First-principles data

* CuAl2PS2 (I-4m2): DFT-PBEsol average electron effective mass 0.36 m0
* Mg2SnS4 (I-42m): DFT-PBEsol average electron effective mass 0.33 m0
* InSbF6 (C2/m), +3% uniaxial strain along [100], other dimensions held: DFT-r2SCAN (remark: doubtful) average electron effective mass 0.57 m0
* fcc xenon: HSE06+D3 average electron effective mass 0.45 m0